Computed values

formula, symmetry, method, remark, result
RbCH₄, "Pnma, no. 62", HSE, -, theoretical E_gap 0.0 eV
Sr2BiAlTe5, Cmc21, r2SCAN+rVV10 shifted to the HSE06 gap, -, "index of refraction for a-polarized light (589 nm) 4.05; n (E ∥ b, λ = 589 nm) 3.75; index of refraction for c-polarized light (589 nm) 3.83"
titanium chromium silicide Ti₂CrSi₂, "P4/mbm, no. 127", r²SCAN, -, "intraband plasma frequency 2.64 eV; vF,rms 2.94 ×10⁵ m/s; ρ0λ product 22.1 ×10⁻¹⁶ Ω m²; smallest intraband plasma frequency 2.52 eV; plasma frequency along the direction where it is highest 2.86 eV; product of bulk resistivity and mean free path (ρ0λ) along the optimal axis 18.8 ×10⁻¹⁶ Ω m²"
FeInO3, R-3, r2SCAN+U, -, me* 4.80 mₑ
K3Cd2OsO6, C2/m, r²SCAN, -, modulus of the Os atomic spin moment with SO coupling 1.35 μ_B
thallium calcium fluoride Tl₄Ca₃F₁₀, "I4/mmm, no. 139", r²SCAN, -, me* 0.72 mₑ
gallium niobium fluoride GaNbF₆, "P312, no. 149", r²SCAN, -, mean atomic volume 18 Å³ per atom
calcium rhodium oxide Ca₂Rh₃O₈, "C2/m, no. 12", r²SCAN, -, modulus of rigidity (G) 48.1 GPa; Young's modulus (Y) 129 GPa; Poisson's ratio (μ) 0.34; volumetric mass density 5.22 g/cm3; hydrostatic bulk modulus 134 GPa; elastic anisotropy index Aᵁ 0.66
lithium manganese sulfide Li₂MnS₂, "Ibam, no. 72", r²SCAN, -, hole effective mass along c 1.4 mₑ; hole effective mass along the b axis 3.5 mₑ; mh* (∥ a) 22 mₑ
iron vanadium selenide Fe₃VSe₄, "P-4, no. 81", r²SCAN, -, net magnetization 0.0 Bohr magnetons per atom
silver bismuth tin telluride AgBiSnTe₃, "P2₁/m, no. 11", r2SCAN+rVV10, -, "electron DOS mass mde 1.4 mₑ; conduction band effective density of states Nc at 300 K 4.2e+19 per cm³; E_CB2 − E_CB1 0.00 eV; hole eff. mass 0.30 mₑ; m*_DOS,h 1.7 mₑ; 300 K effective density of valence-band states NV 5.5e+19 per cm³"
intermetallic CoInSn, "Fddd, no. 70", r²SCAN, -, nearest-neighbour bond length d(Co–In) 2.67 angstrom; nearest-neighbour bond length d(Co–Sn) 2.69 angstrom
intermetallic ThGa₂, "P6/mmm, no. 191", r²SCAN, -, position of the reflectivity dip 480 nm; reflectivity at the bottom of the spectral dip 47 %
RbLiSnSe2, C2/m, r2SCAN+rVV10, -, mean Rb Bader volume 29.3 Å³; mean Li Bader volume 3.6 Å³; mean Sn Bader volume 29.5 Å³; mean Se Bader volume 41.0 Å³
inverse Heusler Mn₂RhGa, "F-43m, no. 216", r²SCAN, elastically unstable, volumetric mass density 8.43 g/cm3
HoPaN₂Se, "I4mm, no. 107", r2SCAN shifted to the HSE06 gap, 4f levels left out, theoretical absorption onset energy minus bandgap 0.09 eV; photon energy at which the direct absorption coefficient reaches 10 μm⁻¹ 2.97 eV; α_dir(589 nm) 0.00 per μm; limiting efficiency of a 0.5-micrometre-thick solar cell based on the direct absorption spectrum 9.0 %